Formula & Space group & Functional & Density of electronic states at εF [per eV per atom] \\
\hline
tetragonal MoPd₁₂Al₃ & P4/mmm, #123 & DFT-r2SCAN & 0.55 \\
orthorhombic Pd₃Pt₂Cu₃ & Immm, #71 & DFT-r2SCAN & 0.70 \\
orthorhombic Au₄ZnIn & Imma, #74 & DFT-r2SCAN & 0.29 \\
rhombohedral Sc₂PTe & R3m, #160 & DFT-r2SCAN & 0.53 \\
orthorhombic CaAgZn & Imm2, #44 & DFT-r2SCAN & 0.55 \\
orthorhombic Sc₃Ni₂Zn₉ & Immm, #71 & DFT-r2SCAN & 0.64 \\
monoclinic Sr₃InO & C2/c, #15 & r²SCAN+rVV10 & 0.35 \\
trigonal Ti₂C & P-3m1, #164 & DFT-r2SCAN & 0.58 \\
orthorhombic SrAgGe & Imm2, #44 & DFT-r2SCAN & 0.30 \\
Hf2ZrGa & P4/mmm & DFT-r2SCAN & 0.72 \\
monoclinic LaRhSn₃ & P2/m, #10 & DFT-r2SCAN & 0.48 \\
tetragonal UAuSb₂ & P4/nmm, #129 & DFT-r2SCAN & 0.34 \\